Calculated properties

Formula, Space group, Functional, Result
Cl4H2Sn2, #14, r²SCAN+rVV10, shortest distance from Cl to its first shell of neighbours 2.334 Å; longest distance from Cl to its first shell of neighbours 2.356 Å
Cl2O2Pb2Zn, #12, r²SCAN+rVV10, shortest distance from Cl to its first shell of neighbours 2.684 Å; longest distance from Cl to its first shell of neighbours 2.684 Å
C5H14ClN3, #14, HSE06+D3, shortest distance from Cl to its first shell of neighbours 2.178 Å
C6H20Cl2N2O10, #15, rVV10, shortest distance from Cl to its first shell of neighbours 1.468 Å; longest distance from Cl to its first shell of neighbours 1.487 Å